{"compound": "Ag2BiCl6Tl", "space_group": "R3", "system": "+2% isotropic strain within the (0001) plane", "method": "r2SCAN meta-GGA", "lowest Γ-point phonon frequency excluding acoustic modes (imaginary reported as negative) [cm-1]": 33.33, "⟨ε_∞⟩": 3.931, "polarization-averaged long-wavelength refractive index": 1.983, "signed birefringence (n_ε − n_ω)": -0.065}
{"compound": "CuO", "space_group": "P42/mmc", "system": "under biaxial strain of +4.5% in the (100) plane, other dimensions fixed", "method": "vdW-DF-cx", "lowest Γ-point phonon frequency excluding acoustic modes (imaginary reported as negative) [cm-1]": 149.0}
{"compound": "AuCuO4Pb2", "space_group": "P4/mmm", "method": "DFT (PBEsol)", "lowest Γ-point phonon frequency excluding acoustic modes (imaginary reported as negative) [cm-1]": -90.60}
{"compound": "Ba2PdSe", "space_group": "R-3m", "method": "DFT (PBEsol)", "lowest Γ-point phonon frequency excluding acoustic modes (imaginary reported as negative) [cm-1]": 65.63}
{"compound": "Ga2Y", "space_group": "Cmcm", "system": "lattice parameters set to ScGa2 values", "method": "DFT (PBEsol)", "lowest Γ-point phonon frequency excluding acoustic modes (imaginary reported as negative) [cm-1]": 60.78}
{"compound": "Si5C3", "space_group": "R3m", "system": "+1% uniaxial strain along [0001]", "method": "non-SCC DFTB (tight binding)", "remark": "doubtful: it relaxed to a cell whose proportions differ from the given one's by over 8%", "lowest Γ-point phonon frequency excluding acoustic modes (imaginary reported as negative) [cm-1]": 121.3}
{"compound": "CTi2", "space_group": "P-3m1", "method": "DFT (PBEsol)", "lowest Γ-point phonon frequency excluding acoustic modes (imaginary reported as negative) [cm-1]": 258.0}
{"compound": "AsLa4PSb2", "space_group": "P2/m", "method": "r2SCAN meta-GGA", "lowest Γ-point phonon frequency excluding acoustic modes (imaginary reported as negative) [cm-1]": 69.67}